First-principles data

compound & symmetry & system & functional & orientationally averaged effective hole mass (harmonic average) [m_e] \\
\hline
trigonal BaAlSiH & #156 & biaxially strained by -0.5% in the (0001) plane & rSCAN & 0.783 \\